* InAlPAs in Pmm2, (100) surface, 10.2 Å film: HSE06 hybrid DFT surface energy γ 0.7 J/m2
* barium metavanadate (BaV2O6) in C2/m, (0 1 0) surface plane, 7.5 Å film: DFT (PBEsol) surface energy γ 0.3 J/m2
* NiBa2O4(0 0 1) in I4/mmm, 12.9 Å film: WC (remark: doubtful: it includes the strain energy of another functional's geometry) surface energy γ 0.4 J/m2
* BiSnInMg(1 1 0) in P4mm, 12.2 Å film: DFT (PBEsol) surface energy γ 0.5 J/m2
* NiCoW2(0 1 0) in C2/m, 4.2 Å film: HSE06 hybrid DFT (remark: doubtful: it includes the strain energy of another functional's geometry) surface energy γ 2.0 J/m2
* SnZrTe4(1 1 0) in Imma, 14.0 Å film: DFT-LDA (remark: doubtful: it includes the strain energy of another functional's geometry) surface energy γ 0.3 J/m2
* MoNb2Ge6(0 0 1) in C222, 6.7 Å film: OFR2 (remark: doubtful: it includes the strain energy of another functional's geometry) surface energy γ 1.8 J/m2
* Cu3Ag(1 0 1) in P4/nmm, 8.0 Å film: EAM (force field) surface energy γ 1.3 J/m2
* Hf6Fe5Co in Immm, (001) surface, 6.6 Å film: DFT (PBEsol) surface energy γ 2.5 J/m2
* InPt8(1 0 0) in I4/mmm, 12.6 Å film: r2SCAN meta-GGA surface energy γ 2.1 J/m2
* Hf3TiAs4 in P3m1, (11-20) surface, 3.7 Å film: HSE06 hybrid DFT (remark: doubtful: it includes the strain energy of another functional's geometry) surface energy γ 1.1 J/m2
* BaCo2Ga5 in Immm, (100) surface, 8.1 Å film: DFT (PBEsol) surface energy γ 1.2 J/m2